Calculated properties

compound	space group	theory	remark	result	observed
monoclinic hafnium pyroarsenate	C2	an optimally tuned hybrid (PBE-based, with a spin-orbit correction)	-	calculated excess of the least direct gap over the band gap, by the optimally tuned hybrid 0.00 eV	-
Cr3Si-type NiV3(321) slab	-	r²SCAN	-	surface energy 2.84 J/m2	-
rhombohedral lead sesquioxide	R3c	r2SCAN+rVV10	-	calculated band gap 0.86 eV	-
trigonal Sn7Mg2Te10	P-3m1	r²SCAN	-	volume 33.2 Å³/atom	-
monoclinic Hf6KN8	P2/m	r²SCAN	-	volume 14.4 Å³/atom	-
rhombohedral RhAsSe	R-3	r2SCAN+rVV10	-	density 8.10 g/cm³; energy above competing phases 62 meV/atom; cohesive energy 4.48 eV/atom	RhAsSe (pyrite-type derivative): density 8.16 g/cm³ (298 K, X-ray density)
triclinic Ge6Si6PoS23	P1	r2SCANh	-	calculated least direct gap 2.54 eV; calculated band gap with spin-orbit coupling 2.44 eV; density 2.99 g/cm³; energy above competing phases 29 meV/atom	-
orthorhombic GaCo2Sc6	Immm	r²SCAN	-	formation energy -0.30 eV/atom	-
orthorhombic Al4CdAs2Se4	C222	G0W0 from r2SCAN (with r2SCAN's spin-orbit coupling added)	-	calculated least direct gap by G0W0 with spin-orbit coupling 2.80 eV; calculated excess of the least direct gap over the band gap by G0W0 with spin-orbit coupling 0.00 eV	-
monoclinic W3Te2Se4	C2/m	r2SCAN+rVV10	another defect is cheaper	energy of the cheapest swap of two unlike atoms 6.00 eV	-
rhombohedral ZrBaNaSbO6	R3	HSE	-	calculated band gap 5.14 eV	-
BaCuAl	P213	r²SCAN	-	shear modulus 19 GPa; Young's modulus 50 GPa	-